DFT results

## N substituting for one Ir atom 4.6 Å beneath the stepped Ir(211) surface, N relaxes off the site
BEEF-vdW on rescaled rev-vdW-DF2 geometries results
remark: the same calculation in rev-vdW-DF2 missed its lab check on pure metals
substitution energy (N taken from gaseous NH3 minus 3/2 H2, Ir returned to solid Ir): 4.55 eV

## isolated neutral As–Tc diatomic system, lowest electronic state found, spin-unrestricted
scalar-relativistic r2SCAN results
net number of unpaired spins (1.5 Å apart): 2
net number of unpaired spins (1.6 Å apart): 2
net number of unpaired spins (1.8 Å apart): 2
net number of unpaired spins (2 Å apart): 4

## H_O in low-density a-InGaZnO4 (5.24 g/cm³), charge -1, with H bonded to Zn at 1.67 Å, In at 1.89 Å, and 2.85 Å from the nearest O
r²SCAN results
remark: a learned potential made the glass; this method's wavenumbers just missed their lab check
highest harmonic wavenumber of H: 1645 cm-1
Bader charge of H: -0.44 e

## SiH3* → SiH2* + H* on Co/Si-terminated CoSi2(110)
optB88-vdW//rev-vdW-DF2 results
remark: not checked against measurements
reaction energy (each species adsorbed separately): 0.15 eV

## the reaction CH3NH2* → CH2NH2* + H* on Al/Ni-terminated NiAl(110)
harmonic transition-state theory on RPBE//rev-vdW-DF2 results
log10 of the forward rate constant in s⁻¹ (200 °C): -3.6
log10 of the forward rate constant in s⁻¹ (300 °C): -0.9
log10 of the forward rate constant in s⁻¹ (400 °C): 1.1
log10 of the backward rate constant in s⁻¹ (300 °C, per site at unit coverages): 6.3
log10 of the reaction probability per collision from the gas (300 °C): -13.5

## clean RuAl(110) surface, surface Al atom (bonded to 6 Ru and 2 Al, and to F of the adsorbate; 0.2 Å above the adsorbate-free surface's top heavy atom; one of 2 alike) beside intact adsorbed SiF4, coverage 1.00 per nm²
r2SCAN ΔSCF on r2SCAN+rVV10 geometries results
remark: its lab check passed, but had no case like this; partly dissociated, with a bond stretched by over 18%; its calibration, in a metal, may not carry over; at best metastable, as a reacted form is lower
core-level Al 2p3/2 binding energy (from the Fermi level, calibrated to one measured line): 72.38 eV

## m-HfO2, Sr–C defect pair (SrHf–CO), charge +4, at a 3-fold site of O, C1 symmetry, local vibrational mode: the highest of 4, mainly a stretch of O-C
HSE06 at r2SCAN's lattice results
remark: its lab check passed, but had no case like this
harmonic wavenumber: 1542 cm-1

## wurtzite ZnO (P6_3mc, no. 186), vacancy–In defect pair (VO–InZn), charge +1, atom: O with 3 Zn at 1.99 to 2.00 Å and 1 In at 2.13 Å, 2.1 Å from the defect
HSE06 ΔSCF on r2SCAN geometries results
remark: such values missed their lab check
core-level O 1s binding-energy shift (relative to the perfect crystal): 0.45 eV

## gas-phase dissociative electron attachment e⁻ + SnMe2F → SnMeF⁻ + CH3
r2SCAN-D4//ωB97X-D3(BJ) results
remark: not checked against measurements
thermochemical threshold energy at 0 K: 0.26 eV

## HfO2 in the polar orthorhombic Pca2_1 structure doped with Sn at 6.25% of cation sites and containing uncompensated O vacancies at 1.56% of O sites, stress-free, one quasi-random Hf30Sn2O63 cell, single domain, axis 1 the long one and 3 along the polarization as counted from fluorite
HSE results
remark: not checked against measurements
piezoelectric constant d33: -1.7 pm/V
piezoelectric constant d31: -6.3 pm/V
piezoelectric constant d32: -1.7 pm/V
piezoelectric constant d15: -5.3 pm/V
piezoelectric constant d24: 5.1 pm/V
piezoelectric constant d33,f of a clamped film (along c): -3.50 pm/V

## TiB2 (P6/mmm, no. 191), Mo-for-Ti substitution (MoTi), rich limits set by the pure elements or spontaneous vacancies, ignoring other compounds
PBEsol on r2SCAN geometries results
remark: not checked against measurements; may not be converged with the cell's size
solution energy (Ti-rich, Mo from bulk Mo): 1.81 eV
solution energy (B-rich, Mo from bulk Mo): -1.58 eV

## the reaction HCl* → Cl* + H* on Ru/Si-terminated CsCl-type RuSi(110)
RPBE//rev-vdW-DF2 results
remark: the reactant is unbound in this method, so this means little
activation barrier from the adsorbed reactant: 0.15 eV

## Be_i in amorphous TaN, relaxed from the largest voids, mean over sites
r²SCAN results
remark: not checked against measurements; a learned potential made the glass
solution energy (against bulk Be): -0.37 eV

## P21/c monoclinic phase of ZrO2 with Be dopants at 3.12% of cation sites and charge-neutralizing O vacancies at 1.56% of sites, stress-free, one quasi-random Zr31BeO63 cell
HSE results
remark: not checked against measurements
shortest edge of the pseudocubic cell: 5.139 Å
middle edge of the pseudocubic cell: 5.192 Å
longest edge of the pseudocubic cell: 5.323 Å

## 1,3-dimethylimidazol-2-ylidene adsorbed on β-Si3N4(0001) with 6.0 NH2 and 6.0 NH per nm², coverage 0.67 per nm², intact
rev-vdW-DF2//r2SCAN+rVV10 results
remark: not checked against measurements
adsorption energy (negative if bound): -0.55 eV

## Pca2₁ Hf0.5Zr0.5O2 with 12.5% Er on cation sites, compensated by vacancies on 3.12% of O sites, stress-free, one quasi-random Hf14Zr14Er4O62 cell
DFT-LDA results
remark: not checked against measurements
lattice constant a: 5.192 Å
lattice constant b: 5.032 Å
lattice constant c: 5.073 Å